First-principles data

r²SCAN+rVV10//rev-vdW-DF2 predicts that chlorine loss from adsorbed SiH3Cl (SiH3Cl* → SiH3* + Cl*) on the Si-terminated C54-TiSi2(111) slab carrying 1.7 preadsorbed C6H6/nm² (1.82 nm² surface supercell) (remark: the same calculation in rev-vdW-DF2 missed its lab check on clean surfaces' barriers; only an estimate, as no saddle converged) has a reverse reaction barrier with respect to separately adsorbed products of 0.45 eV and a transition-state energy relative to the gas-phase reactant of -0.33 eV. optB88-vdW//rev-vdW-DF2 gives the SiH3CH3* → SiH2CH3* + H* step on Ni/Si-terminated NiSi(111) carrying 1.3 preadsorbed N,N'-diisopropylacetamidinate (iPr-amd) ligands per nm² (1.54 nm² cell, iPr-amd: N,N'-diisopropylacetamidinate) (remark: the same calculation in rev-vdW-DF2 missed its lab check on clean surfaces' barriers; only an estimate, as no saddle converged) a reverse reaction barrier with respect to separately adsorbed products of 1.29 eV and a transition-state energy relative to the gas-phase reactant of -0.17 eV. RPBE//rev-vdW-DF2 predicts that the surface reaction CoCl2(ads) → CoCl(ads) + Cl(ads) on Co/Si-terminated CoSi(100) with 13.7 Si adatoms per nm² (1.17 nm² surface supercell) (remark: the surface itself rearranges; the layer rearranges into a higher form than its reference, and a lower one may exist; the saddle has no imaginary mode on a rigid slab; the top lies below the separated reactants or products) has a reverse reaction barrier with respect to separately adsorbed products of 1.11 eV. rev-vdW-DF2 predicts that CH3OH* → CH3O* + H* on Ir(211) precovered with 12.8 F/nm² (1.09 nm² surface supercell) (remark: this method missed its lab check on clean surfaces' barriers; the layer rearranges into a higher form than its reference, and a lower one may exist; the barrier may be far too high, as the path may not begin at the reactant's lowest pose) has a reverse reaction barrier with respect to separately adsorbed products of 0.62 eV. optB88-vdW//rev-vdW-DF2 predicts that the decomposition of surface-bound SiH2Cl2 to surface-bound SiH2Cl and Cl on Si-terminated IrSi(011) (b < a < c) bearing an Si precoverage of 7.6 per nm² (1.57 nm² surface supercell) (remark: the same calculation in rev-vdW-DF2 missed its lab check on clean surfaces' barriers; the surface itself rearranges) has a reverse reaction barrier with respect to separately adsorbed products of 1.46 eV. RPBE//rev-vdW-DF2 gives the decomposition of surface-bound SiF4 to surface-bound SiF3 and F on Si-terminated PtSi(011) (b < a < c) bearing an Si precoverage of 10.1 per nm² (1.58 nm² surface supercell) a reverse reaction barrier with respect to separately adsorbed products of 1.70 eV and a transition-state energy relative to the gas-phase reactant of 1.15 eV. optB88-vdW//rev-vdW-DF2 predicts that the Rh(CH2CHCH2)(CO)* → Rh(CO)* + CH2CHCH2* step on a mixed Al/Rh-terminated RhAl(110) slab carrying 4.9 co-adsorbed AlCl per nm² (1.01 nm² surface supercell) (remark: the same calculation in rev-vdW-DF2 missed its lab check on clean surfaces' barriers) has a reverse reaction barrier with respect to separately adsorbed products of 0.82 eV and an ETS(covered) − ETS(clean), both relative to the gas phase of -0.92 eV. RPBE//rev-vdW-DF2 gives the reaction (Cp)* → cyclo[CCHCHCHCH]* + H* on Ni-terminated δ-Ni2Si(100) (axes b < a < c) precovered with 15.3 Si per nm² (1.05 nm² surface supercell) (remark: the barrier may be too high, as the path starts above the reactants' lowest state) a reverse reaction barrier with respect to separately adsorbed products of 1.47 eV and an ETS(covered) − ETS(clean), both relative to the gas phase of 0.86 eV. r²SCAN+rVV10//rev-vdW-DF2 gives SiH2Cl2(ads) → SiH2Cl(ads) + Cl(ads) on Si-terminated NbSi2(10-12), CH3-precovered at 7.8 nm⁻² (1.53 nm² surface supercell) (remark: the same calculation in rev-vdW-DF2 missed its lab check on clean surfaces' barriers; the surface itself rearranges; the layer rearranges into a higher form than its reference, and a lower one may exist; may include a further rebuilding of the surface) a reverse reaction barrier with respect to separately adsorbed products of 1.33 eV. rev-vdW-DF2 gives the reaction SiH3CH3* → CH3* + SiH3* on Ru/Si-terminated CsCl-type RuSi(110) precovered with 6.2 CO per nm² (0.97 nm² cell) (remark: this method missed its lab check on clean surfaces' barriers; the surface itself rearranges) a reverse reaction barrier with respect to separately adsorbed products of 1.35 eV, a transition-state energy relative to the gas-phase reactant of 0.47 eV and an ETS(covered) − ETS(clean), both relative to the gas phase of 0.73 eV. optB88-vdW//rev-vdW-DF2 predicts that CH3CHCH2* dissociation to CH2CHCH2* and H* on the Al/Co-terminated CoAl(110) surface at a preadsorbed AlCl coverage of 6.6 nm⁻² (0.91 nm² surface supercell) (remark: the same calculation in rev-vdW-DF2 missed its lab check on clean surfaces' barriers; an adsorbed state may be short-lived; the layer rearranges into a higher form than its reference, and a lower one may exist) has a reverse reaction barrier with respect to separately adsorbed products of 1.10 eV. RPBE//rev-vdW-DF2 predicts that the reaction HCOOH* → CHOH* + O* on Ru(0001) precovered with 5.9 Cl per nm² (1.02 nm² cell) (remark: an adsorbed state may be short-lived) has a reverse reaction barrier with respect to separately adsorbed products of 0.85 eV. RPBE//rev-vdW-DF2 predicts that the reaction CuI* → Cu* + I* on Al-terminated θ-CuAl2(001) precovered with 6.8 I per nm² (1.46 nm² surface supercell) (remark: the surface itself rearranges; an adsorbed atom has sunk below the surface; an adsorbed state may be short-lived; the saddle has no imaginary mode on a rigid slab; the saddle is mainly another motion than the bond's breaking; a reactant or product has no intact minimum) has a reverse reaction barrier with respect to separately adsorbed products of 0.20 eV.